Simulation summary

## tantalum disilicide [P6222, #180], tantalum-on-silicon-site plus silicon monovacancy pair
r2SCAN results
remark: not checked against measurements
binding energy (positive if they attract) (Si vacancy and Ta on Si's site): 1.44 eV

## Mo3Si [Pm-3n], Mo-Si divacancy
RPBE results
remark: not checked against measurements
binding energy (positive if they attract) (Si vacancy and Mo vacancy): -0.12 eV

## Mo on Se's site beside a vacancy of Se in the same plane in free-standing monolayer 2H-MoSe2
r2SCAN+rVV10 results
remark: not checked against measurements
binding energy (positive if they attract) (between neutral defects): 0.61 eV

## Ni5Al3 [Cmmm, #65], aluminum-on-nickel-site plus nickel monovacancy pair, a < b setting
r2SCAN results
remark: not checked against measurements
binding energy (positive if they attract) (Ni vacancy and Al on Ni's site): 0.06 eV